Simulation summary

compound	system	method	remark	bond dissociation energy at 0 K [eV]
reaction HfCl4(C2H4)(g) → HfCl3(C2H4)(g) + Cl(g)	-	B2GP-PLYP-D3(BJ)//ωB97X-D3(BJ)	not checked against measurements	4.20
gas-phase dissociation InMe → In + CH3	-	PBE0-D3(BJ)//ωB97X-D3(BJ)	not checked against measurements	2.14
gas-phase dissociation AsH2(NEtMe) → AsH(NEtMe) + H	-	ωB97M-V//ωB97X-D3(BJ)	not checked against measurements	2.82
gas-phase dissociation FeCp(SiH3)(CO)2 → FeCp(CO)2 + SiH3	-	B2GP-PLYP-D3(BJ)//ωB97X-D3(BJ)	not checked against measurements; the double hybrid and the other functionals disagree; spin-contaminated	3.43
Al(OH)3 → Al(OH)2 + OH (gas phase)	-	CCSD(T)//ωB97X-D3(BJ)	not checked against measurements	5.56
gas-phase dissociation Sn(iPr)(NMe2)3 → Sn(NMe2)3 + iPr	-	ωB97M-V//ωB97X-D3(BJ)	not checked against measurements	2.40
the gas-phase dissociation HfCp2Br2 → HfCp2Br + Br	-	PBE0-D3(BJ)//ωB97X-D3(BJ)	not checked against measurements	3.93
the gas-phase dissociation Ga(allyl)2 → Ga(allyl) + allyl	-	CCSD(T)//ωB97X-D3(BJ)	not checked against measurements	0.64
reaction BrF4(g) → BrF3(g) + F(g)	-	r²SCAN-D4//ωB97X-D3(BJ)	not checked against measurements	1.61
reaction C2F5Cl(g) → CF3CFCl(g) + F(g)	parent molecule: chloropentafluoroethane	ωB97M-V//ωB97X-D3(BJ)	not checked against measurements	4.98
the gas-phase dissociation ZrF(OH) → Zr(OH) + F	-	B2GP-PLYP-D3(BJ)//ωB97X-D3(BJ)	not checked against measurements; a ground state's spin is unsure; spin-contaminated	6.68
reaction LaCl2Br(g) → LaClBr(g) + Cl(g)	-	PBE0-D3(BJ)//ωB97X-D3(BJ)	not checked against measurements	5.25
reaction IrOF(g) → IrO(g) + F(g)	-	CCSD(T)//ωB97X-D3(BJ)	not checked against measurements; some of this molecule's thresholds have a large triples correction; a ground state's spin is unsure	5.52
the gas-phase dissociation RuH(PF3)4 → RuH(PF3)3 + PF3	-	r²SCAN-D4//ωB97X-D3(BJ)	not checked against measurements	1.90
gas-phase dissociation GaCl3(thf) → GaCl3 + THF	thf: tetrahydrofuran	PBE0-D3(BJ)//ωB97X-D3(BJ)	not checked against measurements	1.15
the gas-phase dissociation SbEt2 → SbEt + C2H5	-	PBE0-D3(BJ)//ωB97X-D3(BJ)	not checked against measurements	2.07
reaction RhH(PF3)3(g) → Rh(PF3)3(g) + H(g)	-	B2GP-PLYP-D3(BJ)//ωB97X-D3(BJ)	not checked against measurements	3.15
gas-phase dissociation Te(OH)(OMe) → Te(OH) + OCH3	-	PBE0-D3(BJ)//ωB97X-D3(BJ)	not checked against measurements	2.20
the gas-phase dissociation OsI4 → OsI3 + I	-	CCSD(T)//ωB97X-D3(BJ)	not checked against measurements	2.09
reaction TaHCl3(g) → TaHCl2(g) + Cl(g)	-	r²SCAN-D4//ωB97X-D3(BJ)	not checked against measurements	4.68
gas-phase dissociation SnMe3 → SnMe2 + CH3	-	CCSD(T)//ωB97X-D3(BJ)	not checked against measurements	1.64
the gas-phase dissociation GeClI3 → GeI3 + Cl	-	B2GP-PLYP-D3(BJ)//ωB97X-D3(BJ)	not checked against measurements	3.47
the gas-phase dissociation OsOF → OsO + F	-	CCSD(T)//ωB97X-D3(BJ)	not checked against measurements; some of this molecule's thresholds have a large triples correction; a ground state's spin is unsure; lacks the spin-orbit correction	5.56
SnCl2(OH2) → SnCl2 + H2O (gas phase)	-	r²SCAN-D4//ωB97X-D3(BJ)	not checked against measurements	0.68